Computed values

| crystal | case | functional | remark | ¹¹⁵In nuclear quadrupole coupling constant (C_Q) [MHz] |
|---|---|---|---|---|
| amorphous InGaZnO$_4$ with a low mass density of 5.24 g cm⁻³ | In atom (bonded to 6 O; 3.83 Å from the defect) (the higher in coupling of 2 such) at an O vacancy holding one H (charge +1; as H on metal; the missing O was bonded to 2 In and 1 Zn; nearest metals In at 2.0 Å, In at 2.1 Å, Zn at 2.2 Å, Zn at 3.1 Å and Ga at 3.2 Å) | HSE06 on r2SCAN geometries | such values missed their lab check, which had only other elements; a learned potential made the glass | 71 |